| Crystal | System | Functional | Remark | Result |
|---|---|---|---|---|
| gaseous Hf(NMe2)3(OAc) | name: (acetato)tris(dimethylamido)hafnium | binary-encounter-Bethe (BEB) theory on Hartree-Fock orbitals with an ωB97M-V threshold | not checked against measurements | σ_max (total electron-impact ionization) 33.8 Å²; E(σ_max) for electron-impact ionization 80 eV |
| gaseous CN | name: cyano radical | binary-encounter-Bethe (BEB) theory on G0W0 levels//ωB97X-D3(BJ) | this method missed its lab check | σ_max (total electron-impact ionization) 3.18 Å² |
| gaseous LuF3 | name: lutetium trifluoride | binary-encounter-Bethe (BEB) theory on G0W0 levels//ωB97X-D3(BJ) | not checked against measurements | σ_max (total electron-impact ionization) 7.62 Å²; E(σ_max) for electron-impact ionization 126 eV |
| gaseous MgMe | name: methylmagnesium | binary-encounter-Bethe (BEB) theory on Hartree-Fock orbitals with an ωB97M-V threshold | this method missed its lab check | σ_max (total electron-impact ionization) 7.15 Å² |